At the ωB97M-V//ωB97X-D3(BJ) level, gaseous BH3(PH3) (name: trihydrido(phosphine)boron) shows a H 1s AO contribution to the ionized MO (vertical ionization) of 53 %, a B 2p AO contribution to the ionized MO (vertical ionization) of 36 %, a P 3p AO contribution to the ionized MO (vertical ionization) of 4 %, a contribution from outside the free atoms' occupied shells to the orbital emptied by vertical ionisation of 6 % and a root-mean-square (RMS) radius of the orbital from which the electron is removed in vertical ionization of 1.5 angstrom. At the ωB97M-V//ωB97X-D3(BJ) level, gaseous ScH2(NH2) (name: amidodihydridoscandium) shows a H 1s AO contribution to the ionized MO (vertical ionization) of 77 %, a Sc 3d AO contribution to the ionized MO (vertical ionization) of 16 %, a contribution from outside the free atoms' occupied shells to the orbital emptied by vertical ionisation of 6 % and a root-mean-square (RMS) radius of the orbital from which the electron is removed in vertical ionization of 1.8 angstrom.